Formula	Space group	System	Theory	Result
WRuIr2O8	Cmmm	-2% biaxial strain in the (100) plane	MACE-MPA-0 (machine-learned potential)	energy relative to the unstrained structure 14.46 meV atom⁻¹; average in-plane stress (σxx + σyy)/2 (tensile > 0) -10.53 GPa
MoRu5	P-3m1, no. 164	lattice fixed to that of Ru5Co	WC	DOS within ~0.4 eV of EF 0.841 states/eV per atom